First-principles data

| crystal | symmetry | system | functional | result |
|---|---|---|---|---|
| tetragonal TiCuSi2 | P4/nmm, no. 129 | - | r²SCAN | calculated energy band gap 0.00 eV |
| monoclinic Ca4Gd3I17 | Cm, no. 8 | - | r²SCAN | formation enthalpy -1.69 eV/atom |
| tetragonal BeSi4As2 | I4_1/amd, no. 141 | - | diffusion Monte Carlo on cohesion (with LDA's fixed nodes) | DMC cohesive energy 4.13 eV/atom |
| orthorhombic YAlB4 | Cmmm, no. 65 | - | derived from the RPA on formation and cohesion (on PBEsol's orbitals) | mass-specific heat of formation −ΔH_f/m from the RPA 1.983 kJ/g |
| cubic RbCu3S3 | Pm-3n, no. 223 | - | r²SCAN | theoretical density 4.57 g/cc; cohesive energy (E_coh) 3.64 eV/atom; electronic DOS g(E_F) 0.626 per eV per atom |
| tetragonal EuPt2As2 | P4/nmm, no. 129 | - | r²SCAN | magnetic moment 0.00 μB per atom |
| monoclinic MgVCl4 | P2/m, no. 10 | - | r2SCAN+U | magnetic moment 0.00 μB per atom |
| TlAuO | Cmmm | - | rev-vdW-DF2 | E_exf 14.6 meV Å⁻² |
| rhombohedral LaAl(BO3)2 | R32, no. 155 | - | HSE06 | calculated energy band gap 6.40 eV |
| rhombohedral K3Ca2La3S8 | R-3m, no. 166 | element: Ca | r2SCAN, harmonic | RMS displacement of Ca along one axis at 298 K (r2SCAN) 0.117 angstrom |
| trigonal TlPt2S3 | P-3m1, no. 164 | - | r2SCAN+rVV10 | magnetic moment 0.00 μB per atom |
| FeRuSb4 | P2/m | - | r²SCAN | calculated energy band gap 0.00 eV |
| orthorhombic K2CuMnF6 | Cmmm, no. 65 | - | r2SCAN+U | calculated smallest valence-to-conduction band separation at the same k-point 0.62 eV |
| CeNiC2 | Amm2 | - | r²SCAN | theoretical density 7.02 g/cc; formation energy ΔE_cp relative to the most competing phases -47 meV atom⁻¹; cohesive energy (E_coh) 6.30 eV/atom; electronic DOS g(E_F) 0.45 per eV per atom |
| monoclinic LiLaSnP2 | P2_1/m, no. 11 | - | r²SCAN | formation enthalpy -0.96 eV/atom |
| trigonal Cr2V3Se6 | P312, no. 149 | - | HSE06 | calculated energy band gap 0.67 eV |